First-principles data

An N atom (bonded to 3 C, and to Ti of the surface) of intact adsorbed NEt3 on hydroxylated anatase TiO2(001) surface (4.7 terminal OH/nm²) (surface coverage 0.78 nm⁻²) was studied in HSE06 ΔSCF on r2SCAN+rVV10 geometries (remark: not checked against measurements; the real surface's full reconstruction is left out; at best metastable, as a reacted form is lower), where its core-level N 1s binding-energy shift (relative to N bonded to 3 C in gaseous NEt3) equals 0.45 eV.
An N atom (bonded to 4 Ga at 1.88 to 1.99 Å; 2.7 Å from the defect's centre; 4.3 Å into the GaN from the interface at the Ga face (0001) of GaN) at interstitial H (charge +1; 2.4 Å into the GaN from the interface at the Ga face (0001) of GaN) in a stack of Al0.25Ga0.75N coherently grown on (0001)-oriented GaN was studied in PBEsol ΔSCF on HSE06 geometries (remark: atoms' shifts narrowly missed their lab check; one small model of the interface; the alloy is an ordered stand-in), where its ΔE_B(N 1s) with respect to the mean E_B inside the GaN without the defect equals 0.55 eV, its initial-state component of the N 1s binding-energy shift, referenced to the average peak position inside the pristine GaN equals 0.58 eV and its final-state contribution to the N 1s binding-energy shift relative to the mean line inside defect-free GaN equals -0.03 eV.
Within HSE06 ΔSCF on r2SCAN+rVV10 geometries, an N atom (in C2H8NSi; bonded to 2 C and Si) of reacted SiH3(NMe2) (split into C2H8NSi (on O) and H (on Si)) on dried a-SiO2 slab with a free OH coverage of 1.4 nm⁻² and strained Si exposed at the surface (surface coverage 0.69 nm⁻²) (remark: not checked against measurements; one small patch, and a learned potential made the glass; the surface is metastable, as it has a lower form; other products may be lower) is found to have a core-level N 1s binding-energy shift (relative to N bonded to 2 C and Si in gaseous SiH3(NMe2)) of -0.02 eV.
An N atom (bonded to 1 H at 1.04 Å, 1 N at 1.52 Å and 2 Si at 1.93 to 1.96 Å; 1.5 Å from the defect's centre; 2.2 Å into the amorphous Si3N4 from the interface at the Ga face (0001) of GaN) at an N dangling bond (backed by two Si and one Ga) (charge +1; 1.4 Å into the amorphous Si3N4 from the interface at the Ga face (0001) of GaN) in a stack of polar-oriented GaN with Si3N4 overlayers was studied in r2SCAN ΔSCF on HSE06 geometries (remark: atoms' shifts narrowly missed their lab check; one small model of the interface), where its E_B(N 1s, with defect) − E_B(N 1s, same atom without defect) equals 3.17 eV.
An N atom (bonded to 1 Al at 1.89 Å and 3 Ga at 1.95 to 1.97 Å; 3.9 Å from the defect's centre; 6.1 Å into the Al0.25Ga0.75N from the interface at the N face (000-1) of Al0.25Ga0.75N) at interstitial H (charge -1; 4.8 Å into the Al0.25Ga0.75N from the interface at the N face (000-1) of Al0.25Ga0.75N) in a stack of Al2O3/Al0.25Ga0.75N(0001) interface was studied in r2SCAN ΔSCF on HSE06 geometries (remark: atoms' shifts narrowly missed their lab check; one small model of the interface; the glass has partly ordered), where its ΔE_B(N 1s) with respect to the mean E_B inside the Al0.25Ga0.75N without the defect equals -0.29 eV.
An N atom (bonded to 1 H at 1.02 Å and 2 Si at 1.75 Å; 4.6 Å from the defect's centre; 4.6 Å into the amorphous Si2N2O from the other interface) at an O vacancy (charge 0; 2.8 Å into the amorphous Si2N2O from the interface) in a stack of (001)Si/Si2N2O structure was studied in PBEsol ΔSCF on HSE06 geometries (remark: atoms' shifts narrowly missed their lab check; one small model of the interface), where its E_B(N 1s, with defect) − E_B(N 1s, same atom without defect) equals -0.03 eV, its initial-state part of the defect-induced N 1s BE shift (same atom, with vs. without the defect) equals 0.01 eV and its final-state contribution to the N 1s core-level shift relative to the same atom without the defect equals -0.04 eV.
An N atom (in C10H30N5Ta; bonded to 2 C and Ta; one of 3 alike) of reacted Ta(NMe2)5 (split into C8H24N4Ta (on Hf and O) and C2H6N (on Hf)) on bare m-HfO2(001) surface (surface coverage 0.95 nm⁻²) was studied in HSE06 ΔSCF on r2SCAN+rVV10 geometries (remark: not checked against measurements; the surface is metastable, as it has a lower form; includes a rearrangement of the slab; other products may be lower), where its shift of the N 1s binding energy relative to N bonded to 2 C and Ta in gaseous Ta(NMe2)5, mean over 5 alike atoms equals 0.48 eV.
An N atom (bonded to 2 Si at 1.73 to 1.79 Å and 1 Sb at 2.07 Å; bonded to the added Sb; 5.0 Å into the amorphous Si3N4 from the other interface) at a Si dangling bond (backed by three N) with Sb in place of the Si (charge +1; spin moment 1 μB; 6.7 Å into the amorphous Si3N4 from the interface) in a stack of SiO2/Si3N4 was studied in HSE06 ΔSCF (remark: atoms' shifts narrowly missed their lab check; one small model of the interface; the mean of any spin-split line), where its nitrogen 1s binding energy minus its average over the interior of the amorphous Si3N4 lacking the defect equals 0.53 eV.
A germanium–lithium defect pair (Ge(Ga)–Li(Ga)) in wurtzite GaN (P6_3mc) (charge -1, atom: N with 1 Ge at 1.82 Å, 2 Ga at 1.92 Å and 1 Li at 2.09 Å, 1.8 Å from the defect) was studied in PBEsol ΔSCF on r2SCAN geometries (remark: such values missed their lab check), where its ΔBE(N 1s) vs. defect-free bulk equals -0.68 eV.
Within HSE06 ΔSCF on r2SCAN+rVV10 geometries, an N atom (bonded to N, and to N and Si of the surface) of intact adsorbed N2O on clean (0001) surface of β-Si3N4 (surface coverage 0.67 nm⁻²) (remark: not checked against measurements; the surface is metastable, as it has a lower form; less sure, as electrons probably drifted into a level that the hole pulls down) is found to have a N 1s core-level shift with respect to N bound to another N in gaseous N2O of -1.12 eV.
An N atom (bonded to 2 C and Zr, and to Al of the surface) of intact adsorbed Zr(NMe2)4 on amorphous Al2O3 with a surface OH density of 7.2 nm⁻² (surface coverage 0.45 nm⁻²) was studied in r2SCAN ΔSCF on r2SCAN+rVV10 geometries (remark: not checked against measurements; one small patch, and a learned potential made the glass; the surface is metastable, as it has a lower form; at best metastable, as a reacted form is lower), where its ΔE_b(N 1s) vs. gas-phase Zr[N(CH3)2]4 (N bonded to 2 C and Zr) equals 0.45 eV, its initial-state contribution to the N 1s core-level shift relative to N bonded to 2 C and Zr in gas-phase Zr(NMe2)4 equals 0.96 eV and its relaxation contribution to the N 1s BE shift relative to N bonded to 2 C and Zr in the free Zr(NMe2)4 molecule equals -0.51 eV.
Within r2SCAN ΔSCF on HSE06 geometries, an N atom (bonded to 1 H at 1.02 Å and 2 Si at 1.75 to 1.81 Å; 2.7 Å from the defect's centre; 2.2 Å into the amorphous Si3N4 from the interface at the N face (000-1) of Al0.25Ga0.75N) at an N vacancy (charge -1; 3.7 Å into the amorphous Si3N4 from the interface at the N face (000-1) of Al0.25Ga0.75N) in a stack of Si3N4 on the polar faces of Al0.25Ga0.75N (remark: atoms' shifts narrowly missed their lab check; one small model of the interface; includes this model's interface dipole) is found to have a ΔE_B(N 1s) with respect to the mean E_B inside the Al0.25Ga0.75N without the defect of 0.36 eV.
An N atom (bonded to 2 C and Si, and to Cu of the surface) of intact adsorbed SiMe3(NMe2) on bare Cu2O(111) (coverage 0.81 per nm²) was studied in PBEsol ΔSCF on r2SCAN+rVV10 geometries (remark: not checked against measurements; another termination may be more stable; the surface is metastable, as it has a lower form), where its E_B(N 1s) − E_B(N 1s of N bonded to 2 C and one Si in SiMe3(NMe2) gas) equals 1.12 eV.
Within PBEsol ΔSCF on r2SCAN geometries, a scandium–scandium defect pair (Sc(Al)–Sc(Al)) in wurtzite AlN (P6_3mc) (charge 0, atom: N with 4 Al at 1.91 to 1.94 Å and 1 Sc at 2.88 Å, 2.9 Å from the defect) (remark: such values missed their lab check) is found to have a ΔBE(N 1s) vs. defect-free bulk of 0.27 eV.
An N atom (bonded to 1 H at 1.03 Å and 3 Si at 1.86 to 1.96 Å; bonded to the added H; 1.2 Å into the amorphous SiO2 from the interface at the Si face (0001) of 4H-SiC) at interstitial H (charge +1; 1.4 Å into the amorphous SiO2 from the interface at the Si face (0001) of 4H-SiC) in a stack of nitrided SiO2 on the polar faces of 4H-SiC was studied in PBEsol ΔSCF on HSE06 geometries (remark: atoms' shifts narrowly missed their lab check; one small model of the interface), where its E_B(N 1s, with defect) − E_B(N 1s, same atom without defect) equals 2.46 eV, its initial-state part of the defect-induced N 1s BE shift (same atom, with vs. without the defect) equals 2.38 eV and its final-state contribution to the N 1s core-level shift relative to the same atom without the defect equals 0.08 eV.
Within RPBE ΔSCF on r2SCAN+rVV10 geometries, an N atom (in H6NSi2; bonded to 2 Si, and to Ti of the surface) of the adsorbed product of the step SiH3(NSi2H6) → SiH3* + NSi2H6* on bare TiN(100) surface (surface coverage 0.86 nm⁻²) (remark: not checked against measurements; the program warned about the relaxation's electronic state; the product may have lower forms) is found to have a work-function-corrected N 1s binding energy shift vs. N with 3 bonded Si neighbours in SiH3(NSi2H6) vapour (Φ of the adsorbate-free surface added) of -3.49 eV.
Within r2SCAN ΔSCF on r2SCAN+rVV10 geometries, an N atom (bonded to 2 C and Hf, and to Al of the surface) of intact adsorbed HfCp(NMe2)3 on bare NiAl(110) surface (surface coverage 1.08 nm⁻²) (remark: not checked against measurements; the hole is probably overscreened in this small cell) is found to have a core-level N 1s binding-energy shift (relative to N bonded to 2 C and Hf in gaseous HfCp(NMe2)3, a mean over 3 such atoms, after adding the adsorbate-free surface's work function) of 0.78 eV and a final-state (screening) part of the N 1s shift (relative to N bonded to 2 C and Hf in gaseous HfCp(NMe2)3, a mean over 3 such atoms, after adding the adsorbate-free surface's work function) of -1.70 eV.
An N atom (bonded to 2 C and Hf; one of 2 alike) of intact adsorbed HfCp(NMe2)3 on clean Si0.5Ge0.5(100)-p(2×2) with buckled dimers (surface coverage 0.82 nm⁻²) was studied in r2SCAN ΔSCF on r2SCAN+rVV10 geometries (remark: not checked against measurements; one random arrangement of the alloy; partly dissociated, with a bond stretched by over 18%; at best metastable, as a reacted form is lower), where its core-level shift of N 1s, referenced to N bonded to 2 C and Hf in isolated HfCp(NMe2)3, mean of 3 such atoms equals -0.29 eV, its initial-state part of the N 1s shift relative to N bonded to 2 C and Hf in gaseous HfCp(NMe2)3, a mean over 3 such atoms equals 1.23 eV and its final-state (screening) part of the N 1s shift relative to N bonded to 2 C and Hf in gaseous HfCp(NMe2)3, a mean over 3 such atoms equals -1.52 eV.
Within r2SCAN ΔSCF on r2SCAN+rVV10 geometries, an N atom (bonded to 2 C and Si, and to In of the surface) of intact adsorbed SiMe3(NMe2) on bare InP(110) surface (surface coverage 0.68 nm⁻²) (remark: not checked against measurements) is found to have an E_B(N 1s) − E_B(N 1s of N bonded to 2 C and one Si in SiMe3(NMe2) gas) of 0.44 eV, an initial-state contribution to the N 1s core-level shift relative to N bonded to 2 C and Si in gas-phase SiMe3(NMe2) of 2.42 eV and a N 1s binding energy shift due to final-state screening (reference: nitrogen attached to 2 C and one Si in an isolated SiMe3(NMe2) molecule) of -1.98 eV.
An N atom (bonded to 2 C and Ta, and to Si of the surface) of intact adsorbed Ta(NMe2)5 on clean CoSi2(111) surface with Si–Co–Si trilayer termination (surface coverage 0.91 nm⁻²) was studied in RPBE ΔSCF on r2SCAN+rVV10 geometries (remark: not checked against measurements; at best metastable, as a reacted form is lower), where its core-level N 1s binding-energy shift (relative to N bonded to 2 C and Ta in gaseous Ta(NMe2)5, a mean over 5 such atoms, after adding the adsorbate-free surface's work function) equals 1.22 eV.
Within LAK ΔSCF on r2SCAN geometries, an N atom (bonded to 6 Ti at 2.02 to 2.15 Å; 3.0 Å from the defect's centre; 4.2 Å into the electrode from the electrode's other outer plane) at O on N's site (4.2 Å into the electrode from the electrode's outer plane) in a stack of TiN(001)–amorphous SiO2–TiN(001) junction with O added at an areal density of 1.7 nm⁻² (remark: atoms' shifts narrowly missed their lab check; one small model of the interface) is found to have an E_B(N 1s, with defect) − E_B(N 1s, same atom without defect) of 0.09 eV.
An N atom (in C4H13N2OSn; bonded to 2 C and Sn, and to Ga of the surface) of the adsorbed product of the step O-Sn(NMe2)3* + H2O → O-Sn(NMe2)2(OH)* + HNMe2 (earlier: Sn(NMe2)4 binds at O-H and loses NMe2 as HNMe2) on hydroxylated β-Ga2O3(010) surface with 5.8 terminal and 5.8 bridging OH groups per nm² (surface coverage 0.73 nm⁻²) was studied in PBEsol ΔSCF on r2SCAN+rVV10 geometries (remark: not checked against measurements; the product may have lower forms), where its N 1s core-level shift relative to N bonded to 2 C and Sn in gas-phase Sn(NMe2)4 equals 0.36 eV.
Within r2SCAN ΔSCF, a beryllium–hydrogen defect pair (Be(B)–H(i)) in cubic BN (charge 0, atom: N with 3 B at 1.53 to 1.54 Å and 1 Be at 1.56 Å, 1.6 Å from the defect) (remark: such values missed their lab check) is found to have a ΔBE(N 1s) vs. defect-free bulk of -0.70 eV, an initial-state component of the nitrogen 1s XPS chemical shift, referenced to the defect-free host of -0.87 eV and a ΔE_B(N 1s) due to final-state effects (vs. the pristine host) of 0.17 eV.
Within r2SCAN ΔSCF on r2SCAN+rVV10 geometries, an N atom (in C8H24N4Ta; bonded to 2 C and Ta; N-C 1.44 to 1.46 Å, N-Ta 2.05 Å) of reacted Ta(NMe2)5 (split into C8H24N4Ta (on Ru) and C2H6N (on Ru)) on pristine Ru(0001) (surface coverage 0.99 nm⁻²) (remark: not checked against measurements; other products may be lower) is found to have a core-level N 1s binding-energy shift (relative to N bonded to 2 C and Ta in gaseous Ta(NMe2)5, a mean over 5 such atoms, after adding the adsorbate-free surface's work function) of 0.17 eV, an initial-state part of the N 1s shift (relative to N bonded to 2 C and Ta in gaseous Ta(NMe2)5, a mean over 5 such atoms, after adding the adsorbate-free surface's work function) of 2.17 eV and a final-state (screening) part of the N 1s shift (relative to N bonded to 2 C and Ta in gaseous Ta(NMe2)5, a mean over 5 such atoms, after adding the adsorbate-free surface's work function) of -2.00 eV.
Within PBEsol ΔSCF on r2SCAN+rVV10 geometries, an N atom (bonded to 2 C, and to In of the surface) of intact adsorbed pyridine on clean bixbyite In2O3(111) surface (surface coverage 0.56 nm⁻²) (remark: not checked against measurements) is found to have a core-level N 1s binding-energy shift relative to N bonded to 2 C in gaseous pyridine of 0.43 eV.
Within PBEsol ΔSCF on r2SCAN+rVV10 geometries, an N atom (in C4H12N2Zr; bonded to 2 C and Zr; one of 2 alike) of the adsorbed product of the step O-H* + O-Zr(NMe2)3* → (O)2Zr(NMe2)2* + HNMe2 (earlier: Zr(NMe2)4 binds at O-H and loses NMe2 as HNMe2) on hydroxylated hexagonal La2O3(0001) surface at a coverage of 10.0 OH nm⁻² (surface coverage 0.83 nm⁻²) (remark: not checked against measurements; one of several forms of this termination; the surface is metastable, as it has a lower form; the product may have lower forms; a little less sure, as it converged slowly) is found to have a ΔE_b(N 1s) vs. gas-phase Zr[N(CH3)2]4 (N bonded to 2 C and Zr) of -1.98 eV.
Within HSE06 ΔSCF on r2SCAN+rVV10 geometries, an N atom (in C6H18N3Sn; bonded to 2 C and Sn; one of 3 alike) of the adsorbed product of the step Ge-H* + Sn(NMe2)4 → Ge-Sn(NMe2)3* + HNMe2 on Ge(100)-(2×1):H with H–Ge–Ge–H dimers (surface coverage 0.78 nm⁻²) (remark: not checked against measurements; the product may have lower forms) is found to have a N 1s core-level shift relative to N bonded to 2 C and Sn in gas-phase Sn(NMe2)4 of -1.28 eV.